{"compound": "SiCO4", "space_group": "P1", "method": "mBJ", "calculated band-gap energy [eV]": 9.56}
{"compound": "BaMgBiH", "space_group": "P4/nmm", "system": "(100) surface, 7.1 Å film", "method": "r2SCAN+D3(BJ)", "calculated band-gap energy [eV]": 0.88}